First-principles data

B3LYP predicts that triclinic Al8Ag16B8OS31 in P1, #1 has a magnetic moment of 0.00 μB per atom.